formula	symmetry	system	functional	remark	diffusion barrier for the most favourable orientation under uniaxial [110] loading, strain -1% [eV]
diamond cubic Si	No. 227	Va_{Si}-mediated Sb_{Si} diffusion, path: the lowest for long-range travel, charge -1	r2SCAN	a rival form or path lies close; it may have changed its form; this method missed its lab check	1.343